DFT results

ordered Hf0.4Ti0.6N [R-3m, #166] (+1% uniaxial strain along [0001]) was studied in PET-OMAD-S (machine-learned potential), where its volume equals 10 Å³/atom.
PbTi2SnSe6 [P4/mmm] was studied in DFT-PBE, where its volume equals 25 Å³/atom.